Calculated properties

[r2SCAN+rVV10] LuOCl (space group P4/nmm): magnetic moment = 0.00 μB/atom
[r2SCAN meta-GGA] CaMgMnN2 (space group P-3m1): magnetic moment = 0.00 μB/atom
[r2SCAN+rVV10] KC₅F₃ (space group P3̄): magnetic moment = 0.00 μB/atom
[r2SCAN meta-GGA] TiLu₂O₅ (space group C2/c): magnetic moment = 0.00 μB/atom
[DFT (PBE)] NiPd (space group I41/amd): magnetic moment = 0.54 μB/atom
[r2SCAN meta-GGA] BeLa₂O₄ (space group P2₁/m): magnetic moment = 0.00 μB/atom
[DFT (PBE)] ZrCl4 (space group P2/c): magnetic moment = 0.00 μB/atom
[r2SCAN meta-GGA] Ta₅AuAsN₃ (space group P3m1): magnetic moment = 0.00 μB/atom